Relaxed structures from a DFT study of Cr on Si's site at the Lomer edge dislocation in Si (Fd-3m)

They can include metastable forms and reference structures, such as a clean host or a free molecule. Learned potentials proposed many of the starting structures, and made any amorphous part.

The defect in the dipole's cell (CrSi559, charge +2, net moment 2.1 μB), relaxed in r2SCAN:
560
Lattice="19.118 -19.3038 -1.9265 19.1181 19.3038 1.9234 0 0 15.3992" pbc="T T T"
Si 19.133 -17.245 -0.001
Si 21.171 -15.869 -0.003
Si 17.295 -15.849 -0.003
Si 15.874 -11.687 -0.002
Si 19.611 -11.746 -0.003
Si 23.458 -11.736 -0.003
Si 12.08 -11.608 -0.001
Si 21.539 -10.351 -0.003
Si 25.442 -10.374 -0.003
Si 14.008 -10.33 -0.002
Si 17.766 -10.324 -0.003
Si 8.272 -6.464 -0.001
Si 12.113 -6.467 -0.002
Si 15.815 -6.32 -0.002
Si 19.528 -6.194 -0.003
Si 23.397 -6.167 -0.002
Si 27.353 -6.042 -0.003
Si 31.278 -6.043 -0.003
Si 10.193 -5.23 -0.002
Si 6.49 -5.011 0
Si 13.897 -5.019 -0.002
Si 17.572 -4.824 -0.003
Si 21.397 -4.806 -0.002
Si 25.295 -4.742 -0.002
Si 33.337 -4.747 -0.003
Si 29.316 -4.581 -0.004
Si 9.007 -1.234 -0.001
Si 11.39 -1.237 -0.001
Si 5.409 -0.758 0.001
Si 14.989 -0.761 -0.001
Si 1.534 -0.704 0.002
Si 18.869 -0.706 0.002
Si 35.897 -0.669 0
Si 22.762 -0.648 0.019
Si 31.976 -0.568 -0.007
Si 26.713 -0.528 0
Si 18.831 -18.594 1.924
Si 17.542 -14.495 1.919
Si 21.373 -14.499 1.92
Si 19.502 -13.116 1.919
Si 23.38 -13.139 1.921
Si 15.785 -13.003 1.917
Si 10.189 -9.008 1.921
Si 14.026 -9.033 1.917
Si 17.772 -8.987 1.921
Si 21.543 -8.958 1.921
Si 25.445 -8.938 1.922
Si 29.312 -8.933 1.922
Si 8.259 -7.738 1.924
Si 12.119 -7.743 1.921
Si 15.874 -7.64 1.92
Si 19.62 -7.564 1.921
Si 23.466 -7.572 1.922
Si 27.375 -7.49 1.922
Si 10.196 -3.986 1.923
Si 6.588 -3.712 1.925
Si 13.806 -3.717 1.922
Si 17.389 -3.464 1.921
Si 21.221 -3.435 1.922
Si 33.468 -3.353 1.923
Si 25.174 -3.342 1.922
Si 29.335 -3.122 1.922
Si 8.51 -2.467 1.924
Si 11.885 -2.472 1.923
Si 4.985 -2.09 1.925
Si 15.408 -2.096 1.922
Si 19.204 -2.058 1.922
Si 23.074 -2.026 1.922
Si 35.565 -2.024 1.923
Si 27.085 -1.903 1.922
Si 31.574 -1.905 1.923
Cr 26.813 1.552 1.923
Si 7.931 1.9 1.924
Si 12.465 1.898 1.923
Si 3.911 2.026 1.924
Si 16.494 2.024 1.923
Si 20.405 2.061 1.923
Si 34.385 2.102 1.922
Si 24.283 2.193 1.922
Si 30.752 2.507 1.923
Si 10.196 3.113 1.924
Si 6.027 3.345 1.923
Si 14.368 3.343 1.924
Si 18.349 3.441 1.923
Si 22.212 3.513 1.924
Si 28.642 3.575 1.923
Si 32.743 3.719 1.922
Si 25.988 3.873 1.923
Si 8.252 7.481 1.924
Si 12.131 7.48 1.924
Si 16.041 7.568 1.924
Si 19.882 7.568 1.924
Si 23.61 7.638 1.923
Si 27.369 7.748 1.923
Si 10.192 8.921 1.924
Si 14.058 8.93 1.924
Si 17.955 8.958 1.924
Si 21.72 8.996 1.924
Si 25.453 9.023 1.923
Si 29.299 9.012 1.922
Si 23.682 13.005 1.924
Si 16.113 13.133 1.924
Si 19.976 13.114 1.924
Si 18.109 14.499 1.924
Si 21.924 14.497 1.924
Si 29.163 5.058 3.735
Si 19.187 -17.252 3.848
Si 21.202 -15.868 3.846
Si 17.37 -15.848 3.847
Si 15.87 -11.69 3.842
Si 19.61 -11.746 3.844
Si 23.457 -11.736 3.845
Si 12.058 -11.636 3.799
Si 21.537 -10.351 3.845
Si 25.442 -10.374 3.846
Si 13.991 -10.349 3.819
Si 17.762 -10.326 3.843
Si 8.273 -6.465 3.849
Si 12.114 -6.469 3.846
Si 15.815 -6.32 3.843
Si 19.528 -6.195 3.846
Si 23.397 -6.167 3.845
Si 27.353 -6.042 3.847
Si 31.278 -6.044 3.848
Si 10.194 -5.231 3.848
Si 6.49 -5.012 3.85
Si 13.897 -5.02 3.846
Si 17.572 -4.824 3.845
Si 21.397 -4.806 3.846
Si 25.295 -4.743 3.846
Si 33.337 -4.747 3.849
Si 29.316 -4.581 3.849
Si 9.007 -1.235 3.848
Si 11.39 -1.238 3.848
Si 5.409 -0.758 3.849
Si 14.989 -0.761 3.845
Si 1.534 -0.704 3.849
Si 18.868 -0.708 3.844
Si 35.897 -0.669 3.846
Si 22.761 -0.649 3.825
Si 26.713 -0.528 3.844
Si 12.853 0.548 3.848
Si 7.543 0.55 3.849
Si 3.594 0.671 3.849
Si 16.803 0.669 3.847
Si 20.689 0.711 3.848
Si 24.589 0.791 3.848
Si 10.193 4.572 3.848
Si 6.159 4.741 3.848
Si 14.225 4.739 3.848
Si 18.124 4.805 3.848
Si 32.971 5.011 3.839
Si 8.226 6.033 3.848
Si 12.158 6.032 3.848
Si 16.117 6.165 3.847
Si 19.98 6.201 3.847
Si 23.676 6.331 3.848
Si 31.102 6.348 3.791
Si 17.957 10.348 3.85
Si 25.454 10.304 3.849
Si 14.059 10.365 3.849
Si 16.037 11.731 3.849
Si 19.876 11.747 3.85
Si 23.61 11.693 3.849
Si 12.131 11.814 3.849
Si 18.292 15.868 3.85
Si 22.12 15.851 3.85
Si 20.303 17.255 3.849
Si 10.194 -10.278 3.852
Si 31.976 -0.568 3.853
Si 34.08 0.754 3.851
Si 30.54 1.23 3.867
Si 28.204 1.27 3.906
Si 21.94 4.829 3.862
Si 25.618 5.068 3.879
Si 27.399 6.503 3.87
Si 21.723 10.329 3.85
Si 18.84 -18.593 5.773
Si 17.569 -14.49 5.772
Si 21.387 -14.498 5.771
Si 19.52 -13.11 5.771
Si 23.388 -13.137 5.772
Si 15.815 -12.994 5.773
Si 10.198 -9.002 5.777
Si 14.02 -9.046 5.75
Si 17.772 -8.989 5.768
Si 21.543 -8.958 5.769
Si 25.444 -8.939 5.771
Si 29.311 -8.933 5.772
Si 8.261 -7.74 5.773
Si 12.126 -7.739 5.773
Si 15.868 -7.648 5.76
Si 19.619 -7.565 5.769
Si 23.465 -7.572 5.769
Si 27.374 -7.49 5.772
Si 10.197 -3.987 5.773
Si 6.588 -3.712 5.774
Si 13.808 -3.717 5.77
Si 17.388 -3.467 5.771
Si 21.227 -3.423 5.762
Si 33.465 -3.351 5.775
Si 25.172 -3.336 5.763
Si 29.327 -3.12 5.773
Si 8.51 -2.468 5.772
Si 11.886 -2.472 5.772
Si 4.985 -2.089 5.774
Si 15.408 -2.095 5.771
Si 19.202 -2.056 5.771
Si 23.077 -2.003 5.763
Si 35.562 -2.02 5.773
Si 27.081 -1.897 5.787
Si 31.569 -1.905 5.78
Si 7.937 1.899 5.773
Si 12.453 1.896 5.772
Si 3.932 2.024 5.774
Si 16.457 2.02 5.772
Si 20.317 2.05 5.773
Si 24.12 2.108 5.779
Si 34.506 2.092 5.773
Si 27.618 2.459 5.814
Si 30.989 2.487 5.783
Si 10.194 3.112 5.773
Si 6.038 3.344 5.773
Si 14.35 3.342 5.773
Si 18.3 3.435 5.773
Si 22.125 3.458 5.775
Si 25.714 3.73 5.779
Si 32.912 3.722 5.773
Si 29.288 3.993 5.766
Si 8.252 7.48 5.773
Si 12.132 7.479 5.773
Si 16.042 7.567 5.773
Si 19.884 7.565 5.775
Si 23.615 7.634 5.779
Si 27.385 7.772 5.79
Si 10.192 8.921 5.773
Si 14.059 8.93 5.773
Si 17.957 8.956 5.774
Si 21.724 8.992 5.774
Si 25.454 9.023 5.774
Si 23.682 13.004 5.774
Si 16.113 13.133 5.775
Si 19.976 13.114 5.775
Si 18.109 14.499 5.775
Si 21.924 14.496 5.774
Si 19.193 -17.251 7.698
Si 21.207 -15.867 7.697
Si 17.378 -15.845 7.697
Si 15.886 -11.681 7.699
Si 19.62 -11.742 7.697
Si 23.462 -11.734 7.697
Si 12.114 -11.564 7.699
Si 25.444 -10.372 7.697
Si 10.191 -10.285 7.699
Si 14.035 -10.3 7.698
Si 17.775 -10.319 7.698
Si 21.544 -10.346 7.697
Si 8.275 -6.466 7.699
Si 12.12 -6.465 7.697
Si 15.807 -6.337 7.696
Si 19.529 -6.193 7.692
Si 23.395 -6.166 7.692
Si 27.351 -6.042 7.696
Si 31.277 -6.043 7.697
Si 10.196 -5.232 7.697
Si 6.492 -5.012 7.699
Si 13.901 -5.017 7.696
Si 17.565 -4.834 7.695
Si 21.398 -4.8 7.69
Si 25.293 -4.741 7.693
Si 33.337 -4.747 7.699
Si 29.313 -4.582 7.698
Si 9.006 -1.237 7.698
Si 11.388 -1.24 7.698
Si 5.412 -0.759 7.699
Si 14.979 -0.765 7.697
Si 1.538 -0.705 7.7
Si 18.849 -0.714 7.697
Si 22.726 -0.666 7.697
Si 35.9 -0.669 7.698
Si 26.664 -0.55 7.706
Si 31.962 -0.55 7.7
Si 12.846 0.548 7.698
Si 7.545 0.55 7.698
Si 3.598 0.672 7.699
Si 16.789 0.668 7.697
Si 20.661 0.706 7.698
Si 24.536 0.763 7.701
Si 34.089 0.763 7.699
Si 28.127 1.226 7.724
Si 30.504 1.238 7.702
Si 10.193 4.572 7.698
Si 6.164 4.742 7.698
Si 14.221 4.739 7.698
Si 18.115 4.806 7.698
Si 21.93 4.817 7.699
Si 25.608 5.033 7.702
Si 33.008 5.022 7.697
Si 29.3 5.232 7.698
Si 8.229 6.034 7.698
Si 12.157 6.033 7.698
Si 16.113 6.165 7.698
Si 19.978 6.195 7.698
Si 23.679 6.315 7.699
Si 27.39 6.481 7.701
Si 31.217 6.465 7.693
Si 17.958 10.346 7.699
Si 21.725 10.327 7.7
Si 25.455 10.304 7.7
Si 14.06 10.364 7.698
Si 16.038 11.73 7.699
Si 19.877 11.746 7.699
Si 23.611 11.692 7.699
Si 12.131 11.813 7.699
Si 18.29 15.871 7.699
Si 22.119 15.853 7.699
Si 20.302 17.258 7.697
Si 18.84 -18.593 9.623
Si 17.569 -14.49 9.623
Si 21.387 -14.498 9.623
Si 19.52 -13.11 9.622
Si 23.388 -13.137 9.622
Si 15.815 -12.994 9.623
Si 10.198 -9.001 9.62
Si 14.021 -9.044 9.645
Si 17.775 -8.983 9.625
Si 21.545 -8.954 9.623
Si 25.444 -8.937 9.622
Si 29.311 -8.932 9.622
Si 8.262 -7.739 9.624
Si 12.127 -7.738 9.622
Si 15.87 -7.645 9.634
Si 19.623 -7.557 9.623
Si 23.467 -7.566 9.622
Si 27.373 -7.489 9.622
Si 10.195 -3.988 9.623
Si 6.587 -3.713 9.624
Si 13.805 -3.719 9.623
Si 17.382 -3.47 9.619
Si 21.215 -3.436 9.621
Si 25.161 -3.35 9.621
Si 33.463 -3.348 9.623
Si 29.317 -3.121 9.622
Si 8.509 -2.469 9.623
Si 11.884 -2.473 9.623
Si 4.986 -2.09 9.624
Si 15.404 -2.096 9.622
Si 19.195 -2.061 9.62
Si 23.06 -2.023 9.621
Si 35.564 -2.021 9.622
Si 27.062 -1.916 9.622
Si 31.566 -1.901 9.622
Si 7.938 1.899 9.623
Si 12.45 1.896 9.623
Si 3.935 2.024 9.624
Si 16.452 2.02 9.622
Si 20.308 2.051 9.622
Si 24.106 2.102 9.622
Si 34.513 2.096 9.622
Si 27.614 2.476 9.622
Si 30.996 2.476 9.623
Si 10.194 3.112 9.623
Si 6.04 3.345 9.623
Si 14.346 3.342 9.623
Si 18.294 3.435 9.623
Si 22.118 3.458 9.623
Si 25.699 3.727 9.623
Si 32.915 3.722 9.622
Si 29.302 3.985 9.623
Si 8.254 7.481 9.623
Si 12.131 7.48 9.623
Si 16.04 7.567 9.623
Si 19.882 7.563 9.623
Si 23.612 7.628 9.623
Si 27.378 7.756 9.623
Si 10.193 8.922 9.624
Si 14.058 8.93 9.624
Si 17.957 8.955 9.624
Si 21.723 8.99 9.624
Si 25.453 9.018 9.623
Si 23.682 13.005 9.623
Si 16.113 13.132 9.625
Si 19.976 13.114 9.624
Si 18.109 14.5 9.624
Si 21.924 14.498 9.623
Si 19.187 -17.252 11.549
Si 21.203 -15.868 11.547
Si 17.371 -15.848 11.547
Si 19.61 -11.744 11.549
Si 23.457 -11.735 11.548
Si 25.441 -10.373 11.547
Si 10.194 -10.278 11.545
Si 17.764 -10.323 11.549
Si 21.539 -10.348 11.548
Si 8.273 -6.464 11.549
Si 27.351 -6.042 11.548
Si 31.277 -6.043 11.547
Si 10.194 -5.23 11.548
Si 6.49 -5.011 11.549
Si 13.898 -5.019 11.549
Si 17.573 -4.821 11.55
Si 33.337 -4.747 11.546
Si 29.313 -4.582 11.546
Si 9.006 -1.237 11.548
Si 11.387 -1.24 11.548
Si 5.411 -0.759 11.55
Si 14.979 -0.763 11.547
Si 18.848 -0.715 11.546
Si 22.726 -0.666 11.546
Si 35.9 -0.669 11.547
Si 26.664 -0.55 11.537
Si 31.962 -0.55 11.545
Si 12.846 0.548 11.548
Si 7.545 0.55 11.548
Si 3.598 0.672 11.549
Si 16.789 0.668 11.547
Si 20.66 0.706 11.545
Si 24.535 0.763 11.544
Si 34.089 0.763 11.544
Si 28.127 1.226 11.52
Si 30.504 1.239 11.544
Si 10.193 4.572 11.549
Si 6.164 4.742 11.548
Si 14.221 4.739 11.549
Si 18.115 4.806 11.548
Si 21.93 4.817 11.546
Si 25.608 5.033 11.543
Si 33.008 5.022 11.547
Si 29.3 5.232 11.547
Si 8.229 6.034 11.549
Si 12.156 6.033 11.549
Si 16.113 6.165 11.549
Si 19.978 6.195 11.548
Si 23.679 6.315 11.547
Si 27.39 6.481 11.544
Si 17.958 10.346 11.549
Si 21.725 10.328 11.547
Si 25.455 10.304 11.546
Si 14.059 10.365 11.549
Si 16.038 11.73 11.549
Si 19.877 11.746 11.549
Si 23.611 11.693 11.547
Si 12.13 11.814 11.549
Si 18.291 15.87 11.549
Si 22.119 15.852 11.549
Si 20.304 17.257 11.548
Si 15.871 -11.689 11.553
Si 12.059 -11.635 11.599
Si 13.992 -10.348 11.575
Si 12.114 -6.468 11.55
Si 15.817 -6.319 11.552
Si 19.531 -6.189 11.551
Si 23.396 -6.165 11.551
Si 21.4 -4.798 11.553
Si 25.294 -4.74 11.55
Si 1.538 -0.706 11.55
Si 31.217 6.465 11.551
Si 27.618 2.459 13.43
Si 18.832 -18.595 13.472
Si 17.543 -14.495 13.475
Si 21.373 -14.499 13.473
Si 19.503 -13.115 13.473
Si 23.38 -13.139 13.472
Si 15.785 -13.002 13.477
Si 10.189 -9.007 13.476
Si 14.026 -9.033 13.479
Si 17.772 -8.986 13.473
Si 21.543 -8.957 13.473
Si 25.444 -8.938 13.472
Si 29.311 -8.933 13.472
Si 8.259 -7.737 13.474
Si 12.119 -7.743 13.475
Si 15.874 -7.64 13.474
Si 19.62 -7.563 13.472
Si 23.465 -7.572 13.473
Si 27.374 -7.49 13.472
Si 10.195 -3.986 13.473
Si 6.587 -3.711 13.474
Si 13.807 -3.716 13.473
Si 17.39 -3.461 13.475
Si 21.228 -3.422 13.481
Si 33.465 -3.35 13.47
Si 25.172 -3.336 13.479
Si 29.327 -3.119 13.471
Si 8.509 -2.467 13.473
Si 11.885 -2.471 13.473
Si 4.985 -2.089 13.475
Si 15.407 -2.094 13.473
Si 19.205 -2.052 13.475
Si 23.078 -2.003 13.48
Si 35.562 -2.02 13.472
Si 27.081 -1.897 13.456
Si 31.569 -1.905 13.465
Si 7.937 1.899 13.474
Si 12.453 1.896 13.473
Si 3.932 2.023 13.474
Si 16.458 2.02 13.473
Si 20.316 2.049 13.471
Si 24.12 2.108 13.465
Si 34.506 2.092 13.471
Si 30.989 2.487 13.463
Si 10.194 3.112 13.474
Si 6.038 3.344 13.473
Si 14.35 3.342 13.474
Si 18.3 3.435 13.473
Si 22.125 3.458 13.471
Si 25.714 3.729 13.466
Si 32.912 3.722 13.471
Si 29.288 3.993 13.48
Si 8.252 7.481 13.474
Si 12.131 7.479 13.474
Si 16.042 7.567 13.474
Si 19.884 7.565 13.471
Si 23.615 7.634 13.466
Si 27.386 7.772 13.455
Si 10.192 8.921 13.474
Si 14.059 8.93 13.474
Si 17.958 8.956 13.474
Si 21.724 8.992 13.473
Si 25.454 9.023 13.471
Si 23.681 13.005 13.473
Si 16.112 13.133 13.473
Si 19.976 13.114 13.474
Si 18.108 14.5 13.474
Si 21.924 14.497 13.474
Si 28.204 1.269 15.338
Si 12.853 0.548 15.398
Si 7.543 0.551 15.399
Si 3.594 0.671 15.399
Si 16.803 0.669 15.398
Si 20.69 0.713 15.397
Si 24.589 0.791 15.397
Si 34.08 0.754 15.392
Si 30.539 1.23 15.379
Si 10.193 4.572 15.398
Si 6.159 4.741 15.398
Si 14.225 4.739 15.399
Si 18.124 4.805 15.398
Si 21.94 4.829 15.384
Si 32.971 5.011 15.405
Si 25.618 5.068 15.366
Si 8.226 6.033 15.399
Si 12.158 6.032 15.399
Si 16.117 6.165 15.399
Si 19.98 6.201 15.399
Si 23.676 6.33 15.398
Si 27.399 6.503 15.375
Si 17.957 10.348 15.398
Si 21.724 10.329 15.397
Si 25.454 10.304 15.397
Si 14.059 10.365 15.398
Si 16.037 11.731 15.398
Si 19.876 11.747 15.398
Si 23.61 11.693 15.398
Si 12.131 11.813 15.398
Si 18.29 15.871 15.4
Si 22.118 15.853 15.4
Si 20.302 17.258 15.399
Si 29.163 5.058 15.511
Si 31.103 6.348 15.452
